gas-phase protolysis Cu(hfac)(vtms) + HI → Cu(vtms)I + Hhfac, Hhfac: hexafluoroacetylacetone (enol), hfac: hexafluoroacetylacetonate, vtms: vinyltrimethylsilane, SiC5H12; PW6B95-D3(BJ)//ωB97X-D3(BJ) (remark: the same calculation in ωB97M-V missed its lab check on transition metals' reaction enthalpies); enthalpy of reaction at 298 K -13.6 kJ/mol
CoCl$_2$(10$\bar{1}$4) with one added CoCl$_2$ unit, reaction Co(HCOO)2* → Co(HCOO)2(g) at the added Co atom (originally bonded to 4 Cl), surface unit cell of 1.49 nm²; RPBE//r2SCAN+rVV10 (remark: not checked against measurements; its electronic state is in doubt); energy required for desorption of the etch product 0.60 eV
surface reaction Al(CH$_3$)$_3$I* + ZrI$_3$* → Al(CH$_3$)$_2$I* + Zr(CH$_3$)I$_3$* on Al-terminated D0_23-ZrAl$_3$(110); harmonic transition-state theory on r2SCAN+rVV10//rev-vdW-DF2 (remark: the same calculation in rev-vdW-DF2 missed its lab check on barriers; an adsorbate has partly split; the saddle is only one stage's, and another may be higher; the barrier may be too low, as DFT didn't follow the whole path; DFT didn't follow the whole path); log10 k$_{fwd}$ (s⁻¹ per site, unit coverages) at 200 °C 7.5; log10 k$_{fwd}$ (s⁻¹ per site, unit coverages) at 300 °C 8.1; log10 k$_{fwd}$ (s⁻¹ per site, unit coverages) at 400 °C 8.6
W$_2$C (space group P$\bar{3}$1m), Au$_{i}$ diffusion; optB86b-vdW on r2SCAN geometries (remark: not checked against measurements); migration energy in the (001) plane 1.48 eV; migration barrier in all three dimensions 2.64 eV; formation energy of the highest transition state for Au migration, referenced to bulk Au 7.23 eV
bromellite (BeO), vacant beryllium site (Vac$_{Be}$), N↑ − N↓ equivalent to 1 μB at q = -1 and 0 μB at q = -2; DD-r2SCAN (remark: such values missed their lab check); lattice relaxation energy in charge state -1, starting from the relaxed structure of charge state -2 1.39 eV; S (q = -1, from the q = -2 geometry) 13; ħΩ (charge -1, -1/-2 configuration coordinate) 98 meV; lattice relaxation energy in charge state -2, starting from the relaxed structure of charge state -1 1.55 eV; S (q = -2, from the q = -1 geometry) 13; ħΩ (charge -2, -1/-2 configuration coordinate) 112 meV
the reaction Ru(hfac)2(CO)2(g) + 7/2 O2(g) → Ru(s) + 5 CF2O(g) + CO2(g) + 6 CO(g) + 2 HF(g), hfac: hexafluoroacetylacetonate; ωB97M(2) with measured sublimation enthalpies (remark: the same calculation in ωB97M-V missed its lab check); heat of reaction at 298 K (ΔH) -10.64 eV
loss of the CF$_3$C(O)CC(CF$_3$)O ligand from Rh(CF$_3$C(O)CC(CF$_3$)O)* to the Rh(100) surface, leaving Rh*; harmonic transition-state theory on RPBE//rev-vdW-DF2; log10(k$_{rev}$/s⁻¹) at 300 °C, per site at unit coverages 4.3
amorphous In-Ga-Zn-O (In:Ga:Zn = 1:1:2), O atom (bonded to 1 Ga and 3 Zn at 1.94 to 2.13 Å), quenched sample no. 8, free of defects; r2SCAN with semicore states (remark: such values missed their lab check; a learned potential made the glass); C_Q(¹⁷O) -2.89 MHz
otherwise bare GaSb(110), reaction C2H5* + H* → C2H6(g) (recombinative desorption) at two top atoms that face each other across a trough (Ga-C2H5 and Sb-H), surface cell area 1.58 nm²; transition-state theory on RPBE//r2SCAN+rVV10 (remark: r2SCAN+rVV10 missed its lab check on barriers); log10 of the rate constant in s⁻¹ at 400 °C 5.1; log10 of the rate constant in s⁻¹ at 550 °C 6.5; log10 of the rate constant in s⁻¹ at 700 °C 7.4
α-quartz SiO$_2$(10$\bar{1}$0) with a vicinal silanol density of 7.6 nm⁻², etch step (*O)3Si(OH) + HF(g) + HF(g) → (*O)2SiF(OH) + *OH + HF(g) (HF breaking the Si-O back bond, with a second HF as the proton's relay), 1.31 nm² supercell; HSE06-D3(BJ)//r2SCAN+rVV10 with a CCSD(T) cluster correction (remark: not checked against measurements); ΔE$_{ads}$ of the co-adsorbed reactant pair (negative if favorable) -1.05 eV; ΔE (separated reactants → separated products) 1.58 eV; energy of reaction from infinitely separated reactants to surface-bound products prior to desorption 0.91 eV
gaseous Sn(OAc)2, name: bis(acetato)tin; G0W0@ωB97X-D3(BJ)//ωB97X-D3(BJ) (remark: not checked against measurements); binding energy of occupied level 14 counted down from the HOMO, degenerate levels counted once 24.3 eV; binding energy of occupied level 15 counted down from the HOMO, degenerate levels counted once 30.2 eV; binding energy of occupied level 16 counted down from the HOMO, degenerate levels counted once 33.3 eV
rutile TiO$_2$, substitutional manganese on the titanium site (Mn$_{Ti}$), N↑ − N↓ equivalent to 4 μB at q = -1 and 5 μB at q = -2; HISS + one-dimensional multiphonon theory with HSE06 coupling (remark: depends on the cell's size; the host also self-traps holes; from an extrapolated curve; other routes probably dominate; such values missed their lab check badly, and real capture can be far faster); direct MPE hole capture cross section at 300 K (initial charge -2) 5.2e-23 cm²